Calculated properties

At the LAK + Landauer transport level, Ru substituting for Al at the Σ5 (310)[001] symmetric tilt grain boundary in θ-CuAl2 (solute coverage 2.2 atoms/nm²) (remark: the same calculation in r2SCAN missed its lab check on pure metals' clean boundaries; may include another fault beside the boundary; may not be converged) shows a specific resistance added to the clean boundary's of 0.357 fΩ m², a specific resistance of 0.881 fΩ m², a mean electron reflection probability of 44.5 % and a Landauer conductance per area of 0.5044 ×10¹⁵ S/m².
According to LAK on r2SCAN geometries, F-43m AlAs containing 3.4×10²⁰ cm⁻³ of C_Al defects (1.56% of Al sites) (periodic dopants in charge state q = 0, undoped lattice parameters from r2SCAN, w/o SOC) (remark: not checked against measurements; one dopant per cell can't show mixed charge states) has a number of free carriers per dopant in the host's bands of 0.00.
According to r²SCAN, Ge_In at the P core of the perfect 60° dislocation in InP in F-43m, cubic (Burgers vector 1/2⟨110⟩, line along ⟨110⟩, glide plane (111), core structure: glide set, with a 5/7 ring and a single period, one defect per 16.7 Å of line) has a distance from Ge to its nearest atom (in the bulk, charge +1) of 2.38 Å and a Löwdin charge of Ge (in the bulk, charge +1) of 0.35 e.
At the r2SCAN+rVV10 level, the band of the antisymmetric C-H stretch of CH3 bonded to N (the higher in wavenumber of 2 such; 4 modes per cell) at the reacting site after the step O-H* + Hf(NMe2)4 → O-Hf(NMe2)3* + HNMe2 on 4H-SiC(0001) surface with each topmost Si atom terminated by one OH group (slab model with a cell area of 1.0 nm²) (remark: an idealized termination; the product may have lower forms) shows a harmonic wavenumber (intensity-weighted mean) of 3076 cm-1, an anharmonic wavenumber (Morse estimate) of 2945 cm-1 and a harmonic wavenumber with D in place of H of 2275 cm-1.
According to r²SCAN, vacancy-mediated migration of osmium in Ti2CN in I41/amd, tetragonal (alloy with ordered site occupancy, diffusing atom at a Ti lattice site, forming a pair with a missing Ti atom) has a Bader charge of Os (in the lowest state) of 1.01 e, a magnetic moment of Os (in the lowest state) of 0 μB, a relaxation volume (in the lowest state) of -2.0 Å³, a shortest Os-C distance (in the lowest state) of 1.99 Å and a shortest Os-N distance (in the lowest state) of 2.15 Å.
At the r2SCAN+rVV10 level, the Rh(111)/Pca2_1-Hf0.5Zr0.5O2(111)/Rh(111) junction in short circuit (6 cation planes thick, ordered alloy, fcc Rh strained to fit the film, abrupt single-domain model, polarization counted from cubic fluorite, with 1 O added for each outermost cation at its top interface, polarized toward the top interface, at the interface that the polarization points away from) (remark: not checked against measurements) shows an areal density of contacts from the film's O to the electrode's Rh of 11.0 per nm², a shortest length of contacts from the film's O to the electrode's Rh of 1.96 Å, a mean length of contacts from the film's O to the electrode's Rh of 2.17 Å, an areal density of contacts from the film's Hf to the electrode's Rh of 15.5 per nm², a shortest length of contacts from the film's Hf to the electrode's Rh of 2.95 Å and a mean length of contacts from the film's Hf to the electrode's Rh of 3.40 Å.
At the optB88-vdW//rev-vdW-DF2 level, the reaction Ni(CO)4* → Ni(CO)3* + CO* on Al-terminated Ni2Al3(10-11) (remark: the same calculation in rev-vdW-DF2 missed its lab check) shows an activation barrier from the adsorbed reactant of 0.26 eV and an energy of the transition state relative to the gas-phase reactant of -2.08 eV.
According to HSE06 ΔSCF on r2SCAN geometries, a Ga atom (neighbours O at 1.80, 1.84, 1.85 and 1.85 Å; nearest metal Ga at 3.09 Å) in amorphous Ga-Zn mixed oxide with a molar Ga-to-Zn ratio of 1:2 (undefected host, quenched structure no. 7) (remark: not checked against measurements; a learned potential made the glass) has a core-level Ga 2p binding-energy shift (relative to its element's mean in the defect-free film) of -0.09 eV.
At the RPBE ΔSCF on r2SCAN+rVV10 geometries level, a Cl atom (in Cl4W; bonded to W, and to Cu of the surface; one of 4 alike) of the adsorbed product of the step WCl5 → WCl4* + Cl* on uncovered (100) face of copper (coverage = 0.99/nm2) (remark: not checked against measurements; may be in another magnetic state; the product may have lower forms) shows a core-level Cl 2p3/2 binding-energy shift (relative to Cl bonded to H in gaseous HCl, after adding the adsorbate-free surface's work function) of -4.54 eV.
At the rev-vdW-DF2 level, a 2-atom Al cluster on α-cristobalite SiO2(101) with 2.4 OSiMe3 and 2.4 OH per nm² (unreacted with the surface) (remark: the same calculation in r2SCAN+rVV10 missed its lab check; may include a change of the surface itself; an atom lies within the surface; the flat form isn't level) shows an energy of the heaped or upright form less the flat-lying form of -0.14 eV.
At the r2SCAN+rVV10 level, Y-doped t-HfO2 (P42/nmc, 6.25% cation substitution, 1.56% of O sites vacant for charge compensation, dopants filling successive cation planes normal to the polar-phase c axis) (Hf30Y2O63 supercell, cell shape and volume relaxed to zero stress) (remark: this method missed its lab check) shows an energy relative to the polar Pca21 phase of 39.0 meV per formula unit.
At the PBEsol level, Cr at the coincidence interface of Ru(0001) with β-Si3N4(0001) (one solute atom per 1.58 nm², matched at 25:3 surface cells, rotated by 30°, Si3N4 strained by 2.6% and 2.6%) (remark: the same calculation in r2SCAN missed its lab check; an idealized interface, with no sites tried inside the Si3N4; the fracture surfaces are metastable) shows a Rice-Wang change in the work of separation per solute atom (negative if embrittling) (solute on the Ru fracture surface) of -0.26 eV.